orthorhombic AuLa4GeN (Cmcm) was studied in r2SCAN, where its nearest-neighbour bond length d(La–N) equals 2.52 Å, its nearest-neighbour bond length d(La–Au) equals 2.85 Å and its nearest-neighbour bond length d(La–Ge) equals 3.05 Å.